[transition-state theory on ωB97M-V//r2SCAN+rVV10] amorphous SiO2 with 4.1 OH per nm², reaction O-H* + SiCl4 → O-SiCl3* + HCl, 1.45 nm² cell, gas at 10 Pa (remark: r2SCAN+rVV10 missed its lab check on sticking probabilities; one patch of a glass that a learned potential made; the adsorbed and transition states count from slightly different forms of the surface; the slab has a lower form): Arrhenius activation energy for reaction from the adsorbed state (250 °C) = 1.12 eV, log10 of the forward rate constant from the adsorbed state (s⁻¹) at 250 °C = 0.4
[transition-state theory on rev-vdW-DF2//r2SCAN+rVV10] amorphous Si₃N₄ with 4.3×10¹⁴ cm⁻² NH₂ and 4.3×10¹⁴ cm⁻² NH, reaction N-H* + ZrCl4 → N-ZrCl3* + HCl, 1.16 nm² cell, gas at 10 Pa (remark: this method missed its lab check on sticking probabilities; an unconfirmed saddle; its edge-sharing tetrahedra may be unusually reactive; one patch of a glass that a learned potential made; the slab has a lower form; with estimated vibrations): Arrhenius activation energy for reaction from the adsorbed state (250 °C) = 1.02 eV, log10 of the forward rate constant from the adsorbed state (s⁻¹) at 250 °C = 2.8, log10(k_−1/s⁻¹) for the reverse step at 250 °C = 10.7, log10 of the reaction probability at 250 °C = 0.0